First-principles data

1. gaseous La(OMe)3, name: trimethoxolanthanum: ωB97X-D3(BJ) ZPE correction 3.322 eV
2. gaseous W(CO)4(NCMe)⁺, doublet, cation of: (acetonitrile)tetracarbonyltungsten: ωB97X-D3(BJ) ZPE correction 2.171 eV
3. gaseous SiCpCl2⁻, singlet, anion of: dichloro(cyclopentadienyl)silicon: ωB97X-D3(BJ) ZPE correction 2.352 eV
4. gaseous FeOBr2⁺, sextet, rearranged, cation of: dibromooxoiron: ωB97X-D3(BJ) ZPE correction 0.122 eV
5. gaseous Te(OH)(OiPr)⁺, doublet, cation of: hydroxo(isopropoxo)tellurium: ωB97X-D3(BJ) ZPE correction 3.034 eV
6. gaseous Sb(vinyl)2, name: divinylantimony: ωB97X-D3(BJ) ZPE correction 2.276 eV
7. gaseous Hf(SiH3)(OMe)3⁺, doublet, cation of: trimethoxo(silyl)hafnium: ωB97X-D3(BJ) ZPE correction 4.052 eV
8. gaseous Ni(acac), name: (acetylacetonato)nickel: ωB97X-D3(BJ) ZPE correction 3.089 eV
9. gaseous HfCl3(Me-amd)⁺, doublet, cation of: trichloro(N,N'-dimethylacetamidinato)hafnium: ωB97X-D3(BJ) ZPE correction 3.654 eV
10. gaseous OsOF3⁻, singlet, anion of: trifluorooxoosmium: ωB97X-D3(BJ) ZPE correction 0.230 eV, harmonic frequency of the softest vibrational mode 71 cm-1, highest ν_harm 1035 cm-1
11. gaseous Ru(NMe2)3, name: tris(dimethylamido)ruthenium: ωB97X-D3(BJ) ZPE correction 6.705 eV
12. gaseous RhMeF2, name: difluoro(methyl)rhodium: ωB97X-D3(BJ) ZPE correction 1.096 eV, harmonic frequency of the softest vibrational mode 113 cm-1, highest ν_harm 3219 cm-1